First-principles data

formula, space group, case, theory, electron affinity [eV]
(010) ordered Ga₀.₅Al₀.₅N surface, Pna2₁, 9.4 Å thick layer, WC, 3.38
(001) InHBr surface, C2/m, 8.9 Å thick layer, r2SCAN meta-GGA, 2.60